Simulation summary

crystal, symmetry, system, functional, remark, work function [eV]
Zr3O, R-3c, "(10-10) surface, 8.1 Å thick film", HSE06, -, 3.1
Al4Ni3Ru2Ti, P4mm, "(110) surface, 8.4 Å thick film", BLYP, -, 4.2
InCu3Ag, P-1, "(001) surface, 12.1 Å thick film", LDA, -, 4.5
HfNiAl, P-62m, "(10-10) surface, 11.8 Å film", r2SCAN, -, 4.0
Ag2Au3Pt2, C2/m, "(100) surface, 9.5 Å thick film", r2SCAN+SOC, -, 5.2
Cu4Y3Si2, C2/m, "(001) surface, 23.0 Å thick film", r2SCAN, "doubtful: the cells may differ in a second way, such as a distortion that only some of them made, so their differences needn't come from the stated change", 3.0
Al4Co5W, P4/mmm, "(110) surface, 3.9 Å thick film", PBEsol, -, 4.6
Ca2Pd2Bi, -, "(100) film, about 8 Å thick (on the ordered crystal's own axes), with Mg for the outermost Ca", rev-vdW-DF2, -, 3.7
Ga3PtBa, I4mm, "(100) surface, 8.9 Å thick film", r2SCAN+D3(BJ)+SOC, -, 3.5
AuCu3-type Sn3Yb, -, "(111) surface, 5.3 Å thick film", r2SCAN, -, 3.6
HfPdCu, I4mm, "(110) surface, 9.5 Å film", LDA, -, 4.5
In3RhIr2Mg3, P-62m, "(10-10) surface, 19.9 Å thick film", HSE06, -, 4.1
TiPd2, I4/mmm, "(001) surface, 12.9 Å film", HSE06, -, 4.5
Hf3NbCN2, I4mm, "(100) surface, 6.7 Å film", PBEsol, -, 3.1
Nb5CrMn4, P4/mmm, "(110) surface, 6.4 Å film", PBEsol, -, 4.6
Al3CuRu2, P4/nmm, "(100) surface, 4.2 Å thick film", r2SCAN, -, 4.6